Calculated properties

crystal	symmetry	system	method	remark	result
PdPtCoFe9	#6	-	DFT-PBEsol	-	calculated band gap 0.00 eV
Ga2NP	#187	-	PBE+D3(BJ)	-	density 3.940 g/cm³; mean distance to the nearest neighbour 2.091 Å; lattice constant a 3.622 Å; mean distance from the Ga site to its 3 nearest neighbours 2.091 Å
AgBiI4	Imma	+1.5% shear strain between [100] and [001]	DFT-PBE	doubtful	mean electron effective mass 0.41 m_e
GaB5P3As3	P3m1	+1% uniaxial strain along [0001]	PET-OMAD-S (machine-learned potential)	-	volume 13.8 Å³/atom